DFT results

compound	system	method	remark	result
α-cristobalite SiO2(101) with 4.9 Q³ silanols/nm²	surface O atom (bonded to H and Si, and to Ru of the adsorbate; level with the adsorbate-free surface's top heavy atom) beside the adsorbed product of the step O-H* + RuCp2 → O-Ru(C5H5)* + CpH, coverage 0.61 per nm²	r2SCAN ΔSCF on r2SCAN+rVV10 geometries	its lab check passed, but had no case like this; the product may have lower forms	O 1s core ionization energy (relative to the vacuum level of the surface with no adsorbate, calibrated using one experimental peak) 539.25 eV; O 1s relative binding energy (substrate line set to zero) 1.28 eV; ΔBE_initial(O 1s) vs. substrate peak 1.17 eV; final-state contribution to the O 1s core-level shift relative to the substrate peak 0.11 eV
hydroxyl-covered (0001) face of alpha-Al2O3 bearing 15.3 bridged OH groups per square nanometre	surface O atom (bonded to H and Al, and to Al of the adsorbate; donating 2 H bonds to O; 0.2 Å above the adsorbate-free surface's top heavy atom) beside the adsorbed product of the step O-H* + O-AlMe(OiPr)* → (O)2Al(OiPr)* + CH4 (earlier: AlMe2(OiPr) monomer binds at O-H and loses Me as CH4), coverage 0.73 per nm²	HSE06 ΔSCF on r2SCAN+rVV10 geometries	its lab check passed, but had no case like this; the product may have lower forms	O 1s core ionization energy (relative to the vacuum level of the surface with no adsorbate, calibrated using one experimental peak) 536.26 eV; O 1s relative binding energy (substrate line set to zero) 2.11 eV
OH-terminated m-HfO2(001) (7.6 bridging OH nm⁻²)	O atom (in ClMoO2; bonded to Mo, and to Hf of the surface) of the adsorbed product of the step O-H* + MoO2Cl2 → O-MoO2Cl* + HCl, coverage 0.95 per nm²	r2SCAN ΔSCF on r2SCAN+rVV10 geometries	its lab check passed, but had no case like this; the product may have lower forms	O 1s core ionization energy (relative to the vacuum level of the surface with no adsorbate, calibrated using one experimental peak) 536.05 eV; O 1s relative binding energy (substrate line set to zero) 0.75 eV; ΔBE_initial(O 1s) vs. substrate peak 1.03 eV; final-state contribution to the O 1s core-level shift relative to the substrate peak -0.28 eV